DFT results

DFT-PBEsol predicts that VMnCS (space group P3m1) ((0001)-plane biaxial strain: +2.4%, cell clamped out of plane) has a net magnetization of 0.51 μB/atom.